First-principles data

C14 Mg₂Sr (P6₃/mmc, No. 194) was studied in DFT-r2SCAN, where its free-carrier plasma energy without interband screening equals 3.61 eV, its minimum unscreened ħω_p over polarizations equals 3.46 eV, its first (lowest) plasmon energy equals 9.48 eV, its localised surface plasmon Q factor (−ε1/ε2) for 633 nm light equals 2.1, its solar absorptance of an opaque sample equals 24 % and its visible light transmittance of a 10 nm film equals 47 %.
SnNbHfC (P6₃mc, No. 186) was studied in DFT-r2SCAN, where its free-carrier plasma energy without interband screening equals 5.01 eV, its minimum unscreened ħω_p over polarizations equals 3.20 eV, its first (lowest) plasmon energy equals 17.35 eV, its solar absorptance of an opaque sample equals 44 %, its visible light transmittance of a 10 nm film equals 27 % and its spectral width of the hyperbolic regime equals 0.00 eV.
SnGaCa₂ (Amm2, No. 38) was studied in DFT-r2SCAN, where its free-carrier plasma energy without interband screening equals 2.57 eV, its minimum unscreened ħω_p over polarizations equals 1.37 eV, its first (lowest) plasmon energy equals 12.38 eV, its onset of interband transitions equals 0.33 eV, its solar absorptance of an opaque sample equals 54 % and its visible light transmittance of a 10 nm film equals 28 %.
Within DFT-r2SCAN, LaAgAl4 (C2/m) is found to have a free-carrier plasma energy without interband screening of 3.27 eV, a minimum unscreened ħω_p over polarizations of 2.70 eV, a first (lowest) plasmon energy of 13.21 eV, a localised surface plasmon Q factor (−ε1/ε2) for 633 nm light of 0.29, a solar absorptance of an opaque sample of 34 % and a visible light transmittance of a 10 nm film of 16 %.
Within DFT-r2SCAN, OsNiLuSi₂ (I-4m2, No. 119) is found to have a free-carrier plasma energy without interband screening of 4.37 eV, a minimum unscreened ħω_p over polarizations of 3.90 eV, a first (lowest) plasmon energy of 18.49 eV, a localised surface plasmon Q factor (−ε1/ε2) for 633 nm light of 0.22, a solar absorptance of an opaque sample of 44 % and a visible light transmittance of a 10 nm film of 28 %.
Sc₆Si₂BiSe₃ (C2/m, No. 12) was studied in DFT-r2SCAN, where its free-carrier plasma energy without interband screening equals 3.00 eV, its minimum unscreened ħω_p over polarizations equals 2.78 eV, its first (lowest) plasmon energy equals 17.01 eV, its solar absorptance of an opaque sample equals 58 %, its visible light transmittance of a 10 nm film equals 36 % and its spectral width of the hyperbolic regime equals 0.00 eV.
Within DFT-r2SCAN, RuCo₂Zr₆ (Immm, No. 71) is found to have a free-carrier plasma energy without interband screening of 2.22 eV, a minimum unscreened ħω_p over polarizations of 2.16 eV, a first (lowest) plasmon energy of 17.10 eV, a solar absorptance of an opaque sample of 40 %, a visible light transmittance of a 10 nm film of 15 % and a spectral width of the hyperbolic regime of 0.00 eV.
Within DFT-r2SCAN, AuPt₃Sr₂As₄ (P-4m2, No. 115) is found to have a free-carrier plasma energy without interband screening of 4.04 eV, a minimum unscreened ħω_p over polarizations of 2.94 eV, a first (lowest) plasmon energy of 14.83 eV, a localised surface plasmon Q factor (−ε1/ε2) for 633 nm light of 0.35, a solar absorptance of an opaque sample of 44 % and a visible light transmittance of a 10 nm film of 41 %.